elementary step *EtCp → *cyclo[C(CH2CH2)CHCHCHCH] + *H over Ru(10-11)
functional: harmonic transition-state theory on RPBE//rev-vdW-DF2
log10 of the forward rate constant in s⁻¹ (200 °C): 7.1
log10 of the forward rate constant in s⁻¹ (300 °C): 8.1
log10 of the forward rate constant in s⁻¹ (400 °C): 8.7
log10 of the backward rate constant in s⁻¹ (300 °C, per site at unit coverages): 6.5

bare Au(111), ordered monolayer of the thiol C7H8S (R-SH → RS* + ½ H2, R = benzyl), 3.43 molecules per nm², 1 per cell
functional: rev-vdW-DF2
remark: this kind of calculation missed its lab check; without the metal adatoms that real thiolates bind; without the herringbone reconstruction
monolayer thickness (from the uncoated surface's top atom to the molecules', not counting H): 6.1 Å

in-plane Cl_S + V_S pair in a suspended 2H-MoS2 monolayer
functional: r2SCAN+rVV10 + SOC
remark: such values missed their lab check
transition level above valence band (+1/0): 0.58 eV
transition level below conduction band (+1/0): 1.15 eV
transition level relative to the vacuum level (+1/0): -5.54 eV
transition level above valence band (0/-1): 1.67 eV
transition level below conduction band (0/-1): 0.06 eV
transition level relative to the vacuum level (0/-1): -4.45 eV

Cu (Fm-3m), Al solute–vacancy exchange jump into a neighboring Cu site, hop length 2.53 Å, hop vector (0, 0.5, 0.5) in units of the lattice vectors a, b, c
functional: LAK + a wind-force scattering model
remark: the same calculation in r2SCAN missed its lab check
electron-wind coefficient K, the wind's effective charge times the resistivity (negative if pushed along the electron flow) (current along the jump): -154 μΩ cm

free-electron attachment to gas-phase Mo(PF3) producing the atomic molybdenum anion and neutral PF3
functional: r2SCAN-D4//ωB97X-D3(BJ)
remark: not checked against measurements; a ground state's spin is unsure
thermochemical threshold energy at 0 K: -0.14 eV

monoclinic HfO2 (P21/c), Mg on Hf's site, charge -1, spin 1/2, about C1 symmetry, nucleus: O with 2 Hf at 1.98 to 2.00 Å and 1 Mg at 2.13 Å, 2.77 Å from the atom with the most spin
functional: DFT-HSE06
remark: this charge is never the stable one
isotropic ¹⁷O hyperfine coupling a: -3.13 MHz
axial ¹⁷O hyperfine coupling b (A∥ = a + 2b): -4.02 MHz
quadrupole coupling eQVzz/h of ¹⁷O: 1.17 MHz
field-gradient asymmetry η: 0.05
net spin on the atom (in its Voronoi cell): 0.021 electrons
net s spin on the atom (in its PAW sphere): 0.001 electrons

Al(C2H5)F2* fragmentation step giving AlF2* + C2H5* on a RhAl(110) slab with an Al/Rh mixed termination
functional: optB88-vdW//rev-vdW-DF2
remark: this method puts whole depositions too far uphill
reaction energy (each species adsorbed separately): 0.22 eV

single W atom on freestanding graphene with an alternating N/O-substituted divacancy of 4 rim atoms
functional: rev-vdW-DF2 on r2SCAN+rVV10 geometries
remark: not checked against measurements; assumes that the spin changes freely; leaving the opening costs more; a lower state that displaces an atom of the sheet isn't counted
barrier to pass through the sheet from its deepest site: 2.57 eV